Calculated properties

DFT (PBEsol) predicts that the Pd-Cu-Al compound PdCu2Al3 (P4/mmm) ((001)-plane biaxial strain: -1.6%) (remark: doubtful) has a strain energy Es of 1.960 meV per atom.